First-principles data

Within PBE0-D4//rev-vdW-DF2, solid Ti(C8H14NO2)2(OtBu)2 (C8H14NO2 has SMILES CC1(C)COC(C(C)(C)[O-])=N1) (hypothetical molecular solid isotypic with the zirconium analogue, ordered approximant of a disordered crystal, P21/c, Z(primitive) = 4) (remark: the same calculation in rev-vdW-DF2 missed its lab check on differences between like compounds) is found to have a static sublimation energy (no vibrations) of 111.4 kJ/mol, a sublimation enthalpy at 298 K (estimated as the static energy minus 2RT) of 106.5 kJ/mol and a D4 dispersion part of the static sublimation energy of 130.9 kJ/mol.